Simulation summary

| crystal | system | theory | remark | distance between the attacked Al and the leaving O [Å] | Al–H distance (attacked atom to the molecule's attacking atom) [Å] | H–H separation between the attacking and transferring atoms of the molecule [Å] | r(leaving O···transferred H) [Å] |
|---|---|---|---|---|---|---|---|
| amorphous Al3O3N | reaction Al-O + H2 → Al-H + H-O of one molecule with one Al-O bond, at one 1.84 Å bond picked as typical, with the attacked Al bonded to 3 O and 1 N, and the leaving O to 3 Al at angles of 112° and 141° to the bond, in the product | r2SCAN+rVV10 | a learned potential made the glass; other bonds change too; the molecule falls apart with no barrier | 2.88 | 1.75 | 1.17 | 1.02 |